bismuth(III) oxychloride (01$\bar{1}$8) (space group R$\bar{3}$m) by r2SCAN+rVV10 → γ$_{surf}$ 0.21 J m-2
Y2PdSi3 (space group P6/mmm), (20-21) surface by r²SCAN → γ$_{surf}$ 1.27 J m-2
Bi2OCl2F2 (space group P-1), (20-1) surface by r2SCAN+rVV10 → γ$_{surf}$ 0.27 J m-2
distrontium titanate (103) (space group P2$_{1}$/c) by r²SCAN → γ$_{surf}$ 0.82 J m-2